When the As–Si complex (As_Ge–Si_Ge) in rutile GeO₂ (P4₂/mnm) (charge 0, spin 1/2, about C2v symmetry, nucleus: Ge with 6 O at 1.87 to 1.92 Å, 2.93 Å from the atom with the most spin) is calculated with PBEsol on HSE06 geometries (remark: this charge is never the stable one; the isotropic part lacks core polarization), the ⁷³Ge Fermi contact hyperfine interaction is -33.6 MHz and the anisotropic ⁷³Ge hyperfine coupling constant b (A∥ = a + 2b) is 0.06 MHz.
When Y on Ge's site in diamond-cubic Ge (Fd-3m) (at the measured lattice, charge 0, spin 1/2, about C3v symmetry, nucleus: Ge with 3 Ge at 2.51 to 2.52 Å and 1 Y at 3.58 Å, with the most spin) is calculated with DD-PBE0 on HSE06 geometries (remark: this charge is never the stable one; probably depends on the cell's size; sensitive to the k-mesh; the isotropic part lacks core polarization), the ⁷³Ge Fermi contact hyperfine interaction is -176 MHz and the anisotropic ⁷³Ge hyperfine coupling constant b (A∥ = a + 2b) is -5.32 MHz.
We ran HSE on a Zn interstitial defect (Znᵢ) in zinc-blende SiGe (F-43m) (an ordered alloy, charge +1, spin 1/2, about Td symmetry, nucleus: Ge with 4 Si at 2.40 to 2.41 Å, 4.9 Å from the atom with the most spin, mean of 4 alike) (remark: the isotropic part lacks core polarization) and found that its ⁷³Ge Fermi contact hyperfine interaction is -29.3 MHz and its anisotropic ⁷³Ge hyperfine coupling constant b (A∥ = a + 2b) is -2.03 MHz.